First-principles data

Task: estimate the r2SCAN+U result for Co8ScO4(PO4)3F4 (space group P1).
Answer: crystallographic density D_x 4.29 g cm⁻³ and energy relative to the most stable decomposition products 139 meV/atom

Task: estimate the G0W0 with spin-orbit coupling result for MgSn(BO3)2 (space group R-3).
Answer: theoretical band gap E_g 7.03 eV

Q: What does TASK give for Sc6MoO12 (space group R-3)?
A: The theoretical band gap E_g is 3.12 eV.

Q: What does a search for surface states (r2SCAN) give for Ag3PbP7 (space group No. 11) (face: (0 0 1)) (remark: a narrow gap among heavy atoms, without spin-orbit coupling)?
A: The theoretical total extent of surface states into the band gap is 0.08 eV, the theoretical extent of occupied surface states into the band gap is 0.01 eV and the theoretical band gap narrowing due to unoccupied surface states is 0.07 eV.

Q: What does DD-RSH-CAM with spin-orbit coupling give for inverse spinel MgIn2S4 (space group No. 74)?
A: The theoretical band gap E_g is 2.39 eV.

Task: estimate the DFT-r2SCAN result for La5C2I9 (space group No. 2).
Answer: mean atomic volume 35.4 Å³/atom

Q: What does PBE0 give for CuZr3(P2O7)4 (space group No. 1) (remark: the magnetic order is undecided)?
A: The maximum local magnetic moment is 1.24 μ_B, the spontaneous magnetization is 0.06 T and the energy of the lowest non-ferromagnetic order relative to the ferromagnetic state is 0.0 meV per magnetic atom.

Q: What does DFT-r2SCAN give for a (011) slab of Pt2PdSi (space group No. 62) (remark: on (011), with the saddle 0.02 eV below the gas)?
A: The r2SCAN H2O(g) dissociative chemisorption barrier is 0.00 eV.

Task: estimate the r2SCAN+rVV10 result for Hg3In2Se6 (space group No. 146).
Answer: crystallographic density D_x 6.82 g cm⁻³, energy relative to the most stable decomposition products 22 meV/atom and cohesive energy E_c 2.58 eV/atom

Task: estimate the DFT-r2SCAN result for DyAl2 (space group No. 227).
Answer: modulus of elasticity in shear 67 GPa and Young's modulus of elasticity 161 GPa

Task: estimate the DFT-HSE06 result for CdBe2Se3 (space group No. 36).
Answer: theoretical band gap E_g 3.41 eV

Q: What does DFT-r2SCAN give for Sc6Ga2O (space group Fm-3m)?
A: The maximum local magnetic moment is 0.28 μ_B, the spontaneous magnetization is 0.26 T, the unsigned degree of spin polarisation at E_F is 71 % and the energy of the lowest non-ferromagnetic order relative to the ferromagnetic state is 5 meV per magnetic atom.

Q: What does DFT-r2SCAN give for PtZn2Ga (space group P63/mmc)?
A: The bulk elastic modulus is 134 GPa.

Q: What does the study of a defect in HSE06 (with r2SCAN+rVV10's lattice and size correction) give for Ni in an interstitial position in In2AlSb3 (space group No. 119)?
A: The donor level below the CBM (HSE06) is 0.45 eV and the distance of the deepest charge transition level from the closer band edge, calculated with HSE06 is 0.45 eV.

Q: What does r2SCAN+rVV10 give for a (001) slab of Sc5Ga2Sb (space group No. 63)?
A: The γ_surf is 1.41 J m-2.

Task: estimate the RPBE result for the (112) surface of La2Pd4GaGe3 (space group P-4m2) (remark: on (112), with the saddle 0.16 eV below the gas).
Answer: RPBE activation energy for H2S dissociation from the gas phase 0.00 eV